DFT-PBEsol gives HfSi5C6 (R3) (+3% biaxial strain in the (0001) plane) a cell volume per atom of 11.6 Å3/atom.
DFT-PBEsol gives In2MgO6Ti (No. 146) a heat of formation of -2.29 eV atom⁻¹.
DFT-PBEsol gives Al2Ga2S5Se (C2) (remark: without LO-TO splitting) a highest optical phonon frequency at Γ of 395 1/cm.
PET-OMAD-S (machine-learned potential) predicts that ordered InP0.2Sb0.8 (No. 160) has a bulk modulus K of 44 GPa.
DFT-HSE06 predicts that ordered Ti0.5Hf0.5O2 (No. 88) has a computed electronic band gap of 5.04 eV. In the lab, Ti0.5Hf0.5O2 (orthorhombic, Pbcn) shows an optical gap of 3.42 eV (nanostructure, nanocrystalline sputtered film, allowed indirect transition, optical transmission).
DFT-HSE06 gives Al5As2Bi2Sb (No. 160) a computed lowest direct bandgap of 0.591 eV and an orientationally averaged effective hole mass (harmonic average) of 0.146 m_0.
PET-OMAD-S (machine-learned potential) predicts that AlNb2V3 (No. 166) (under biaxial strain of -2.4% in the (11-20) plane) has a cell volume per atom of 14.6 Å3/atom.
DFT-r2SCAN predicts that Hf2N2Zr (No. 160) has a phonon-induced electrical resistivity parallel to the basal plane at 300 K of 108.7 μΩ·cm, a c-axis resistivity due to electron-phonon scattering at 300 K of 78.85 μΩ·cm, a dimensionless electron–phonon coupling λ_el-ph of 0.873 and an electronic mean free path ℓ at 300 K of 2.168 nm.
MS-B86bl gives LaPt2Y (No. 38) a mean density of states in a window of roughly ±0.2 eV centred on E_F of 0.660 states/eV per atom and an average Fermi velocity of 4.752 10⁵ m/s.
MACE-MPA-0+D3(BJ) (machine-learned potential) predicts that Sb4Se3 (R-3m) (+1% uniaxial strain along [1-100]) has a minimum optical phonon frequency ω_min at the Γ point (imaginary modes negative) of 42.31 1/cm.
DFT (LDA) predicts that Heusler Ru2SiV (remark: not the ground state) has a mean density of states in a window of roughly ±0.2 eV centred on E_F of 1.130 states/eV per atom, an average Fermi velocity of 1.912 10⁵ m/s, a spin polarization around the Fermi energy of 26.52 % and a largest local magnetic moment (spin contribution) of 0.335 μ_B.
r2SCAN+D3(BJ) gives Ti2S3Se (C2/m) a mean density of states in a window of roughly ±0.4 eV centred on E_F of 0.224 states/eV per atom.
SCAN predicts that Sc2SSe2 (Immm) has a computed lowest direct bandgap of 1.380 eV.
WC gives Pd6TaW (No. 65) (remark: doubtful: it includes the strain energy of another functional's geometry) a heat of formation of -0.29 eV atom⁻¹.
DFT-PBEsol gives LaLiO2 (No. 166) a cell volume per atom of 17.5 Å3/atom.
DFT-r2SCAN gives H6K2Pd (No. 225) an electron band mass of 0.59 m_0.